Calculated properties

| Crystal | Symmetry | Functional | Result |
|---|---|---|---|
| NiHfGe2O7 | No. 1 | DFT-r2SCAN | ρ 5.99 g/cm^3; E_hull (compound itself excluded from the hull) 75 meV/atom; atomization energy per atom 5.71 eV per atom |
| Sc2WC3 | No. 151 | DFT-r2SCAN | ρ 7.50 g/cm^3; E_hull (compound itself excluded from the hull) 12 meV/atom; atomization energy per atom 7.02 eV per atom; total density of states (TDOS) at E_F 0.14 per eV per atom |
| LiTi2O4 spinel | - | DFT-r2SCAN | ρ 3.75 g/cm^3; E_hull (compound itself excluded from the hull) -11 meV/atom; atomization energy per atom 6.29 eV per atom; total density of states (TDOS) at E_F 0.28 per eV per atom |
| Hf3GeO8 | No. 121 | DFT-r2SCAN | ρ 9.43 g/cm^3; E_hull (compound itself excluded from the hull) 12 meV/atom; atomization energy per atom 7.11 eV per atom |